DFT results

We ran transition-state theory on rev-vdW-DF2//r²SCAN+rVV10 on hexafluoroacetylacetone (enol) adsorbed on methylated amorphous SiO2 (a model of SiOCH), with 2.8 Si-CH3 and 1.4 OH per nm² (1.45 nm² cell, gas at 10 Pa) (remark: not checked against measurements; one patch of a glass that a learned potential made; the slab may have a lower form) and found that its log10 of the equilibrium fractional coverage by the intact molecule, ignoring reactions (250 °C) is -8.0. We ran transition-state theory on rev-vdW-DF2//r²SCAN+rVV10 on NH3 adsorbed on a full inhibitor layer of (dimethylamino)trimethylsilane (bound by SiMe3(NMe2) → SiC5H14N* + ½ H2; 2.0 per nm²) on bare W(110) (1.48 nm² cell, gas at 10 Pa) (remark: r2SCAN+rVV10 missed its lab check on layers' densities and losses; includes a rearrangement of the surface) and found that its log10 of the equilibrium fractional coverage by the intact molecule, ignoring reactions (250 °C) is -9.5. When tetrakis(dimethylamido)titanium adsorbed on a full inhibitor layer of acetylacetone (enol) (bound by Hacac + NH2* → C5H7O2* + NH3; 3.4 per nm²) on a-Si$_{3}$N$_{4}$ with 4.3 NH$_{2}$/nm² and 4.3 NH/nm² (supercell area 1.16 nm², p$_{gas}$ = 10 Pa) is calculated with transition-state theory on r²SCAN+rVV10 (remark: not checked against measurements; one patch of a glass that a learned potential made; the slab has a lower form; with estimated vibrations), the log10 of the equilibrium fractional coverage by the intact molecule, ignoring reactions (250 °C) is -8.7.